monoclinic TaMo₅ (P2/m, #10), [010] axis strained by +3%, remaining dimensions unchanged
functional: DFT-LDA
mean distance to the nearest neighbour: 2.681 Å
shortest distance from Mo to its first shell of neighbours: 2.651 Å
longest distance from Mo to its first shell of neighbours: 3.189 Å

AuInO2 (P63/mmc), +2.4% uniaxial strain along [11-20], other dimensions held
functional: DFT (PBEsol)
mean distance to the nearest neighbour: 2.078 Å
shortest distance from O to its first shell of neighbours: 2.042 Å
longest distance from O to its first shell of neighbours: 2.206 Å

orthorhombic CoNi₃Si₈ (Pmmm, #47), [001] axis strained by +3.6%, remaining dimensions unchanged
functional: DFT (PBEsol)
mean distance to the nearest neighbour: 2.330 Å
shortest distance from Ni to its first shell of neighbours: 2.329 Å
longest distance from Ni to its first shell of neighbours: 2.384 Å

monoclinic Zn₂As₂O₇ (C2/m, #12), (010) plane strained biaxially by +2%, remaining dimensions unchanged
functional: r2SCAN meta-GGA
mean distance to the nearest neighbour: 1.761 Å
shortest distance from O to its first shell of neighbours: 1.691 Å
longest distance from O to its first shell of neighbours: 1.727 Å

tetragonal Zr₂Ge₂PBr (P4mm, #99), fixed Zr₂Ge₂PCl cell
functional: DFT (PBE)
mean distance to the nearest neighbour: 2.716 Å
mean distance from the Br site to its 5 nearest neighbours: 2.790 Å

NbMoS₄, free-standing 2D crystal
functional: DFT (PBEsol)
mean distance to the nearest neighbour: 2.410 Å
height between the outermost atoms: 3.116 Å
lattice constant a: 3.233 Å
lattice constant b: 5.607 Å
mean distance from the Nb site to its 6 nearest neighbours: 2.441 Å

La4Zr3O12 (R-3), +4.5% shear strain between [11-20] and [0001]
functional: DFT (PBEsol)
mean distance to the nearest neighbour: 2.132 Å
shortest distance from La to its first shell of neighbours: 2.366 Å
longest distance from La to its first shell of neighbours: 2.598 Å

rhombohedral ordered Ga₀.₅Al₀.₅ (R3̄m, #166), +3% [11̄00]/[0001] shear strain
functional: DFT (PBE)
mean distance to the nearest neighbour: 2.909 Å
longest distance from Al to its first shell of neighbours: 2.970 Å

rhombohedral CaAl₂ZrO₆ (R32, #155), fixed CaAl₂TiO₆ cell
functional: r2SCAN meta-GGA
mean distance to the nearest neighbour: 1.916 Å
mean distance from the Zr site to its 3 nearest neighbours: 2.044 Å

SnSi3 (P3m1), +1.5% shear strain between [11-20] and [0001]
functional: r2SCAN meta-GGA
mean distance to the nearest neighbour: 2.433 Å
shortest distance from Sn to its first shell of neighbours: 2.516 Å
longest distance from Sn to its first shell of neighbours: 2.707 Å

NdOBr (Cmme), +1.5% uniaxial strain along [100], other dimensions held
functional: DFT (PBEsol)
mean distance to the nearest neighbour: 2.605 Å
shortest distance from O to its first shell of neighbours: 2.318 Å
longest distance from O to its first shell of neighbours: 2.318 Å

Fe2CoNiB4 (Pm), +1.8% shear strain between [001] and [010]
functional: DFT (PBEsol)
mean distance to the nearest neighbour: 1.941 Å
shortest distance from B to its first shell of neighbours: 1.783 Å
longest distance from B to its first shell of neighbours: 1.831 Å